[DFT (r2SCAN)] Cs2CrF6 (I4/mmm): slope of wavenumber versus pressure for the highest mode at the Brillouin zone centre = 3.22 cm⁻¹ per GPa, mode Grüneisen parameter γ_i for the highest zone-centre optical mode = 0.10, Raman pressure coefficient ∂ω/∂p (highest-frequency Raman line) = 2.92 cm⁻¹ per GPa, smallest zone-centre mode Grüneisen parameter γ_i (ω > 50 cm⁻¹) = 0.09, bulk modulus from hydrostatic compression = 18 GPa, maximum zone-center phonon frequency without the nonanalytic correction = 612 cm^-1
[r2SCAN+rVV10] AsTe (Fm-3m): slope of wavenumber versus pressure for the highest mode at the Brillouin zone centre = 5.78 cm⁻¹ per GPa, mode Grüneisen parameter γ_i for the highest zone-centre optical mode = 2.79, smallest zone-centre mode Grüneisen parameter γ_i (ω > 50 cm⁻¹) = 2.79, bulk modulus from hydrostatic compression = 71 GPa, maximum zone-center phonon frequency without the nonanalytic correction = 147 cm^-1